formula	symmetry	case	theory	average volume per atom [Å³ per atom]
monoclinic Co₂Ni₃Cu₂	Cm, No. 8	-1.6% uniaxial strain along [001]	EAM (force field)	11